Simulation summary

Task: estimate the r²SCAN+DMFT on the frontier bands at 600 K result for orthorhombic calcium vanadium oxide (CaV2O4) (space group Fddd).
Answer: instantaneous m_loc along one axis (DMFT, frontier bands) 1.99 Bohr magnetons

Q: What does DFT (r2SCAN) give for the (116) surface of BeGeP2 (space group I-42d)?
A: The γ_surf is 1.23 J/m².

Q: What does DFT (r2SCAN) give for a (40-1) slab of monoclinic Hf3Zr2Ni2 intermetallic (space group C2/m) (treated as non-magnetic)?
A: The vacuum work function is 4.31 eV.

Task: estimate the hybrid DFT (HSE06) result for monoclinic copper manganese gallium selenide (CuMnGaSe3) (space group Cm).
Answer: calculated bandgap energy 1.48 eV

Task: estimate the DFT (r2SCAN) result for NaCl-type CaTe.
Answer: theoretical density 4.29 g/cm^3, formation energy ΔEcp relative to the most competing phases -1006 meV/atom and atomisation energy per atom 4.10 eV/atom
In experiments on CaTe (Fm-3m), the density is 4.33 g/cm³ (B1) and the cohesive energy is 662 kJ/mol, or 3.43 eV per atom (heats of formation).

Task: estimate the DFT (r2SCAN) result for hexagonal Hf3Nb2Ga3 intermetallic (space group P6_3/mcm).
Answer: calculated bandgap energy 0.00 eV

Task: estimate the r²SCAN+rVV10 result for orthorhombic C2LaNaO6 (space group Pmc2_1).
Answer: magnetic moment 0.00 μB per atom

Task: estimate the r²SCAN+U result for monoclinic Li4Ni3O16Sb2Ti3 (space group C2/m).
Answer: site magnetic moment (max.) 1.68 Bohr magnetons, magnetisation μ0M 0.00 T and min(E_non-FM) − EFM -2 meV per magnetic atom

Task: estimate the r²SCAN+U result for monoclinic Co3O6Te (space group C2/c).
Answer: compression modulus 135 GPa

Task: estimate the r²SCAN+U result for orthorhombic sodium manganese vanadium oxide (NaMnVO4) (space group Pnma).
Answer: magnetic moment 0.00 μB per atom

Task: estimate the r²SCAN+rVV10 result for Ba2SnSe3F2 (space group Pnma).
Answer: shear modulus of elasticity 23 GPa and modulus of elasticity in tension 59 GPa

Q: What does the RPA on two polymorphs (on r²SCAN's orbitals) give for tetragonal SrSn3 intermetallic (space group I4/mmm)?
A: The ΔE_RPA (this structure minus the other) is -14 meV/atom.

Task: estimate the DFT (r2SCAN) result for monoclinic Ca10F2O24S3Si3 (space group Pm).
Answer: average volume per atom 12.7 Å^3/atom

Q: What does DFT (r2SCAN) give for a (100) slab of tetragonal Mg2AgIn8 intermetallic (space group P4/mmm)?
A: The γ_surf is 0.52 J/m².

Q: What does r²SCAN+U give for orthorhombic FeO5SbSr (space group Pbam)?
A: The magnetic moment is 0.00 μB per atom.

Q: What does r²SCAN+rVV10 give for tetragonal strontium aluminum oxide (Sr3Al2O6) (space group I4/mmm)?
A: The formation energy from the elements is -3.24 eV/atom.
Measurements on Sr3Al2O6 (Pa-3) find a formation enthalpy of -844.79 kcal/mol (298 K).